Simulation summary

compound; space group; theory; result
orthorhombic TmNiSn; #62; r2SCAN meta-GGA; volume 19 Å³/atom
monoclinic LiGd(CO3)2; #15; r2SCAN meta-GGA; net moment 0.7 μB/atom
tetragonal KRh2P2; #139; r2SCAN meta-GGA; resistivity times mean free path along worst axis 324 ×10⁻¹⁶ Ω m²
tetragonal AgAlSe2; #84; r2SCAN+rVV10; distance to the next valence band 0.32 eV
Au2SnSb; Pmmm; r2SCAN meta-GGA; "wavelength (dip in reflectance) 640 nm; reflectance (dip in reflectance) 77 %"
tetragonal CaTcO4; #88; r2SCAN meta-GGA; energy of formation -2.3 eV/atom
orthorhombic ordered InAs0.25P0.75; #38; GW (G0W0 from r2SCAN); theoretical band gap 1.1 eV
tetragonal SrBi2Ta2O9; #139; r2SCAN shifted to the HSE06 gap+SOC; "onset of direct absorption at 1 per μm 3.67 eV; theoretical onset above band gap 0.51 eV; onset of direct absorption at 10 per μm 4.30 eV; direct absorption at 589 nm 0.00 per μm; efficiency of an ideal solar cell 0.5 μm thick by direct absorption 0.6 %"